Calculated properties

With DFT (r2SCAN), we obtain for orthorhombic Ir2 Ru1 (space group Immm, #71) a density of states N(E) averaged over approximately EF ± 0.2 eV of 0.837 states/eV per atom, a mean magnitude of the group velocity on the Fermi surface of 6.208 10⁵ m/s, an unscreened plasma energy averaged over polarisation directions of 9.220 eV and a direction-averaged ρλ of 4.528 10⁻¹⁶ Ω m².
With DFT-PBEsol, we obtain for orthorhombic Co1 Si2 V2 (space group Immm, #71) a density of states N(E) averaged over approximately EF ± 0.2 eV of 0.810 states/eV per atom, an arithmetic mean of the Voigt and Reuss shear moduli of 115.6 GPa, a Young's modulus (Voigt–Reuss–Hill average) of 293.1 GPa, an isotropic Poisson ratio (VRH) of 0.268, an aggregate compressional wave velocity VP of 7.884 km/s and a polycrystalline transverse sound velocity of 4.438 km/s.
With DFT-PBEsol, we obtain for CrB-type nickel monoboride (-4.5% [010] uniaxial strain) a density of states N(E) averaged over approximately EF ± 0.2 eV of 0.320 states/eV per atom, a mean magnitude of the group velocity on the Fermi surface of 4.269 10⁵ m/s, an energy difference ΔE with respect to the unstrained lattice of 21.79 meV atom⁻¹ and an applied uniaxial stress (σ > 0 for tension) of -20.55 GPa.
Calculations on TiW (space group P21/m) with LAK yield a density of states N(E) averaged over approximately EF ± 0.2 eV of 1.084 states/eV per atom and a mean magnitude of the group velocity on the Fermi surface of 3.301 10⁵ m/s.
Calculations on orthorhombic N2 Ta1 Ti1 (space group Pmma, #51) (keeping the TaMoN2 lattice) with DFT (r2SCAN) yield a density of states N(E) averaged over approximately EF ± 0.2 eV of 0.452 states/eV per atom.
With r²SCAN-L, we obtain for Sc2NiBi (space group Amm2) a density of states N(E) averaged over approximately EF ± 0.2 eV of 0.563 states/eV per atom and a mean magnitude of the group velocity on the Fermi surface of 2.894 10⁵ m/s.
With HISS, we obtain for cubic Co1 Ge1 Mn2 (space group F-43m, #216) (-3% (001) biaxial strain) (remark: doubtful: the run may have ended in a false, metastable or unconverged electronic or spin state) a density of states N(E) averaged over approximately EF ± 0.2 eV of 0.362 states/eV per atom, a spin polarisation of the electronic states near the Fermi level of -45.58 %, a largest single-site spin moment (m_max) of 4.312 μB, an energy difference ΔE with respect to the unstrained lattice of -17.72 meV atom⁻¹ and a mean biaxial stress (tension positive) of 1.943 GPa.
Calculations on tetragonal C1 Co2 Ru1 Sc1 (space group P4/mmm, #123) (-1% (001) biaxial strain) with optB88-vdW yield a density of states N(E) averaged over approximately EF ± 0.2 eV of 0.436 states/eV per atom, a spin polarisation of the electronic states near the Fermi level of -40.18 %, a largest single-site spin moment (m_max) of 0.517 μB, an energy difference ΔE with respect to the unstrained lattice of 3.573 meV atom⁻¹ and a mean biaxial stress (tension positive) of -4.822 GPa.
With HSE12s, we obtain for cubic Rh1 Ti3 (space group Fm-3m, #225) (remark: not the ground state; doubtful: the cells may be in different spin or electronic states, so their differences needn't come from the stated change) a density of states N(E) averaged over approximately EF ± 0.2 eV of 0.253 states/eV per atom.
With r²SCAN+D3(BJ)-ATM, we obtain for rhombohedral Al1 O3 Ti1 (space group R-3, #148) (+1% (0001) biaxial strain) a density of states N(E) averaged over approximately EF ± 0.2 eV of 0.399 states/eV per atom, a spin polarisation of the electronic states near the Fermi level of 100 %, a largest single-site spin moment (m_max) of 0.734 μB, an energy difference ΔE with respect to the unstrained lattice of 2.714 meV atom⁻¹ and a mean biaxial stress (tension positive) of 4.471 GPa.
Calculations on SrAgPdSi2 (space group I-4m2) with DFT (r2SCAN) yield a density of states N(E) averaged over approximately EF ± 0.2 eV of 0.401 states/eV per atom, an unscreened plasma energy averaged over polarisation directions of 5.379 eV, an in-plane Drude plasma frequency of 4.848 eV, a c-axis Drude plasma frequency of 6.307 eV, a direction-averaged ρλ of 12.93 10⁻¹⁶ Ω m² and an in-plane ρλ product of 15.39 10⁻¹⁶ Ω m².
Calculations on tetragonal Si1 Y1 Zn1 (space group I41md, #109) (keeping the LaZnSi lattice) with rVV10 yield a density of states N(E) averaged over approximately EF ± 0.2 eV of 0.460 states/eV per atom.
Calculations on hexagonal B6 Hf2 Ti1 (space group P6/mmm, #191) (keeping the ScHf2B6 lattice) with hybrid DFT (HSE06) yield a density of states N(E) averaged over approximately EF ± 0.2 eV of 0.099 states/eV per atom.
With DFT-PBEsol, we obtain for tetragonal F6 Mo1 Sr1 (space group I4/m, #87) (-1% [110] uniaxial strain) a density of states N(E) averaged over approximately EF ± 0.2 eV of 0.962 states/eV per atom, a spin polarisation of the electronic states near the Fermi level of 100 % and a largest single-site spin moment (m_max) of 1.231 μB.
Calculations on tetragonal Cu5 Zn1 (space group P4/mmm, #123) with hybrid DFT (HSE06) yield a density of states N(E) averaged over approximately EF ± 0.2 eV of 0.239 states/eV per atom.
With SCAN, we obtain for tetragonal ordered TiIn0.5Al0.5 (space group I-4m2, #119) a density of states N(E) averaged over approximately EF ± 0.2 eV of 0.473 states/eV per atom and a mean magnitude of the group velocity on the Fermi surface of 2.652 10⁵ m/s.
Calculations on ZrMo2N (space group P4/nmm) with rSCAN yield a density of states N(E) averaged over approximately EF ± 0.2 eV of 0.496 states/eV per atom.
Calculations on Cu3Au-type HfPt3 with WC+SOC yield a density of states N(E) averaged over approximately EF ± 0.2 eV of 0.070 states/eV per atom.
Calculations on tetragonal Cu3 Hf2 Sc1 (space group P4/mmm, #123) with hybrid DFT (HSE06) yield a density of states N(E) averaged over approximately EF ± 0.2 eV of 0.815 states/eV per atom, an arithmetic mean of the Voigt and Reuss shear moduli of 44.55 GPa, a Young's modulus (Voigt–Reuss–Hill average) of 118.0 GPa, an elastic constant C11 of 154.0 GPa, an elastic constant C12 of 89.55 GPa and an elastic constant C13 of 88.68 GPa.
Calculations on rhombohedral Al5 N2 P2 Sb1 (space group R3m, #160) with AM05 (remark: doubtful) yield a density of states N(E) averaged over approximately EF ± 0.2 eV of 0.209 states/eV per atom.
Calculations on cubic Mn1 Mo2 Ti1 (space group F-43m, #216) (keeping the WMo2Mn lattice) with AM05 yield a density of states N(E) averaged over approximately EF ± 0.2 eV of 0.719 states/eV per atom and a mean magnitude of the group velocity on the Fermi surface of 4.048 10⁵ m/s.
With optB88-vdW, we obtain for orthorhombic Au1 Cu2 Zr1 (space group Pmm2, #25) a density of states N(E) averaged over approximately EF ± 0.2 eV of 0.519 states/eV per atom and a mean magnitude of the group velocity on the Fermi surface of 4.826 10⁵ m/s.
Calculations on hexagonal Ca1 Ge1 Zn1 (space group P63/mmc, #194) with DFT (LDA) yield a density of states N(E) averaged over approximately EF ± 0.2 eV of 0.161 states/eV per atom.
With WC, we obtain for tetragonal Co1 Pt1 Rh2 (space group I-4m2, #119) (keeping the RuRh2Pt lattice) a density of states N(E) averaged over approximately EF ± 0.2 eV of 1.505 states/eV per atom, a mean magnitude of the group velocity on the Fermi surface of 2.884 10⁵ m/s, a spin polarisation of the electronic states near the Fermi level of -15.82 % and a largest single-site spin moment (m_max) of 1.924 μB.
With DFT (r2SCAN), we obtain for tetragonal Mn1 Ru2 V1 (space group P4/mmm, #123) a density of states N(E) averaged over approximately EF ± 0.2 eV of 0.520 states/eV per atom, a mean magnitude of the group velocity on the Fermi surface of 3.868 10⁵ m/s, a spin polarisation of the electronic states near the Fermi level of 47.63 % and a largest single-site spin moment (m_max) of 3.588 μB.
Calculations on tetragonal Al1 Cr2 Mn3 (space group P4/mmm, #123) with optB88-vdW yield a density of states N(E) averaged over approximately EF ± 0.2 eV of 0.664 states/eV per atom.
With hybrid DFT (HSE06), we obtain for tetragonal Co1 Mo2 (space group I4/mcm, #140) a density of states N(E) averaged over approximately EF ± 0.2 eV of 0.731 states/eV per atom, an arithmetic mean of the Voigt and Reuss shear moduli of 122.8 GPa, a Young's modulus (Voigt–Reuss–Hill average) of 323.4 GPa, an elastic constant C11 of 471.4 GPa, an elastic constant C12 of 237.5 GPa and an elastic constant C13 of 191.4 GPa.
Calculations on hexagonal Au1 B3 (space group P-6m2, #187) with hybrid DFT (HSE06) yield a density of states N(E) averaged over approximately EF ± 0.2 eV of 0.041 states/eV per atom.
With hybrid DFT (HSE06), we obtain for tetragonal Ru1 Si1 Y1 (space group P4/nmm, #129) (keeping the YFeSi lattice) a density of states N(E) averaged over approximately EF ± 0.2 eV of 0.465 states/eV per atom.
With DFT (r2SCAN), we obtain for trigonal Pd1 Ru1 (space group P-3m1, #164) a density of states N(E) averaged over approximately EF ± 0.2 eV of 1.097 states/eV per atom, a mean magnitude of the group velocity on the Fermi surface of 3.886 10⁵ m/s, an unscreened plasma energy averaged over polarisation directions of 6.534 eV, an in-plane Drude plasma frequency of 6.942 eV, a c-axis Drude plasma frequency of 5.631 eV and a direction-averaged ρλ of 6.187 10⁻¹⁶ Ω m².
Calculations on orthorhombic Ag1 Ba1 Ge1 In2 (space group Imm2, #44) (keeping the BaMgIn2Ge lattice) with HSE12s yield a density of states N(E) averaged over approximately EF ± 0.2 eV of 0.266 states/eV per atom.
With DFT (r2SCAN), we obtain for tetragonal Cd1 Pt5 Sb1 (space group P4/mmm, #123) a density of states N(E) averaged over approximately EF ± 0.2 eV of 0.390 states/eV per atom.